{"formula": "Ge segregated at the Σ9 (114)[1-10] symmetric tilt grain boundary in fcc Rh", "case": "replacing the least crowded rhodium atom, one solute atom for every 1.23 nm²", "xc": "r2SCAN", "remark": "this method missed its lab check", "impurity segregation energy with respect to the substitutional position in bulk Rh (negative = attractive) [eV]": -0.08}